the reaction CHOH* → HCO* + H* on Al-terminated RuAl(100) was studied in optB88-vdW//rev-vdW-DF2 (remark: not checked against measurements), where its Δ_rE for separately adsorbed species equals -1.02 eV.

Within optB88-vdW//rev-vdW-DF2, the dissociation of adsorbed CH₂NH into adsorbed CH₂N and H on Ru(101̄5) (remark: not checked against measurements) is found to have a Δ_rE for separately adsorbed species of -0.21 eV.

Within rev-vdW-DF2, splitting of Sc(CH₃)Br₂* into ScBr₂* + CH₃* on the mixed aluminum/scandium-terminated Al₃Sc(111) surface (remark: this method puts whole depositions too far uphill) is found to have a Δ_rE for separately adsorbed species of 0.13 eV.

Within RPBE//rev-vdW-DF2, the reaction CCCC* → 2 C2* on Si-terminated Mo3Si(110) (remark: not checked against measurements) is found to have a Δ_rE for separately adsorbed species of -0.11 eV.

the reaction Al(C2H5)(Cp)* → Al(Cp)* + C2H5* on Al/Co-terminated CoAl(110) was studied in optB88-vdW//rev-vdW-DF2 (remark: this method puts whole depositions too far uphill), where its Δ_rE for separately adsorbed species equals 0.32 eV.

the formation of Ta(HI)(NH)I* from Ta(NH₂)I₂* on the N-terminated (101̄1) facet of ε-phase TaN was studied in r2SCAN+rVV10//rev-vdW-DF2 (remark: this method puts whole depositions too far uphill), where its Δ_rE for separately adsorbed species equals 1.27 eV.

The reaction O-H* + (O)2Zr(NMe2)2* → (O)3Zr(NMe2)* + HNMe2 (later ligand exchange; following O-H* + Zr(NMe2)4 → O-Zr(NMe2)3* + HNMe2 and then O-H* + O-Zr(NMe2)3* → (O)2Zr(NMe2)2* + HNMe2; the grafted Zr is bonded to two O of the surface) on amorphous SiO₂ surface bearing 4.1 OH groups per nm² (1.45 nm² slab cell) was studied in r2SCAN+rVV10 (remark: not checked against measurements; may be largely strain; one patch of a glass that a learned potential made), where its reaction energy to the separated products equals 0.16 eV, its reaction energy ΔE before by-product desorption, products adsorbed equals -0.89 eV and its E_des of the gaseous product equals 1.05 eV.

The reaction C2H3O2* + H2 → AcOH + H* at a full inhibitor layer of acetic acid (bound by AcOH + OH* → C2H3O2* + H2O; 5.7 per nm²) on wz-CoO(0001) with 5.7 bridging OH nm⁻², as a model of the native oxide on cobalt (lateral cell area: 1.40 nm²) was studied in r2SCAN+rVV10 (remark: this method missed its lab check on layers' densities and losses), where its reaction energy to the adsorbed products, relative to the separated reactants equals 0.57 eV, its net reaction energy with reactants and products at infinite separation equals 2.08 eV and its product desorption energy equals 1.51 eV.